First-principles data

Si4C3Ge (Pmm2) by DFT-LDA -> density of states within about 0.4 eV of the Fermi level 0.103 states/eV per atom
ordered Ta0.75Nb0.25Mo (P4/mmm), Ti on the Ta site (site 3 of 3), site fraction 1/12 by r2SCAN meta-GGA -> density of states within about 0.4 eV of the Fermi level 0.779 states/eV per atom
HfWSi (Pnma), Zn on the W site, site fraction 1/8 by r²SCAN+SOC -> density of states within about 0.4 eV of the Fermi level 0.349 states/eV per atom
ordered Cs0.5K0.5PtO2 (Pm) by HSE06 hybrid DFT -> density of states within about 0.4 eV of the Fermi level 0.376 states/eV per atom
SnPt2STe4Se (Cm) by DFT (PBEsol) -> density of states within about 0.4 eV of the Fermi level 0.338 states/eV per atom, shear modulus (Hill average) 24.81 GPa, Young's modulus (Hill average) 63.51 GPa, Poisson's ratio (Hill average) 0.280, longitudinal speed of sound in a polycrystal 3.083 km/s, transverse speed of sound in a polycrystal 1.705 km/s
Ti3Pd2Al2 (R-3m), neutral Ti vacancy (next to 6 Al, 6 Pd and 2 Ti), 28-atom cell by DFT (PBEsol) -> density of states within about 0.4 eV of the Fermi level 0.825 states/eV per atom, spin polarisation near the Fermi level 8.56 %, net spin moment of the cell 6.528 μB, largest spin moment on one atom 1.022 μB
LaCuPdSb2 (Cmme), Bi on the Sb site (4-fold site), site fraction 1/12 by DFT (PBEsol) -> density of states within about 0.4 eV of the Fermi level 0.404 states/eV per atom
TaWS2Te2 (P-6m2), Bi on the Te site, site fraction 1/8 by HSE12 -> density of states within about 0.4 eV of the Fermi level 0.327 states/eV per atom